According to DFT (PBE), chromium niobate (CrNbO<sub>4</sub>) (Cmmm, no. 65) (with the lattice vectors of TiNbO<sub>4</sub>) (remark: without LO-TO splitting) has a highest zone-center phonon frequency of 647 cm⁻¹.
According to LDA (VWN), InAlO<sub>3</sub> (R32, no. 155) has a theoretical smallest direct gap of 2.498 eV.
According to PBE+U, Ag<sub>2</sub>MnO<sub>3</sub> (Cmc2<sub>1</sub>, no. 36) has a volume of 14.9 Å³ per atom.
At the HSE03 level, CuAlC<sub>2</sub>O<sub>6</sub> (R-3, no. 148) shows a theoretical smallest direct gap of 3.182 eV.
At the DFT (PBEsol) level, AgAuCuBi (P3m1) (on the lattice of AgAuCuSn) shows a density of states within about 0.2 eV of the Fermi level of 0.317 states/eV per atom.
At the DFT (PBE) level, Ga<sub>2</sub>Al<sub>2</sub>As<sub>3</sub>Bi (Pm, no. 6) (+3% (001) biaxial strain) shows a volume of 27.2 Å³ per atom.
At the DFT (PBE) level, 1H-CaAlSi (+0.5% (0001) biaxial strain) shows a density of states within about 0.2 eV of the Fermi level of 0.349 states/eV per atom, a mean Fermi velocity of 6.503 10⁵ m/s, an energy relative to the unstrained cell of 0.613 meV/atom and a mean in-plane stress, positive in tension of 0.964 GPa.
At the DFT (PBE) level, ordered HfNiGe<sub>0.5</sub>Si<sub>0.5</sub> (Pmn2<sub>1</sub>, no. 31) (remark: doubtful: the average over energy may be far from the value at the Fermi level itself, and can even change the other way) shows a density of states within about 0.4 eV of the Fermi level of 0.380 states/eV per atom.